DFT results

[DFT (PBEsol)] α-cristobalite SiO2(101) with 4.9 single silanols per nm², band of the Si-O stretch of OH bonded to Si (mixed with the bend of OH bonded to Si; motion of the slab's own bonds; the higher in wavenumber of 2 such; 5 modes per cell) at the reacting site before the step B-O-H* + HfCl4 → B-O-HfCl3* + HCl (earlier: BCl3 binds at O-H and loses Cl as HCl, then H2O replaces the grafted group's Cl with OH, releasing HCl (twice)), 1.6 nm² cell (remark: not checked against measurements): out-of-plane IR intensity per cell = 120 km/mol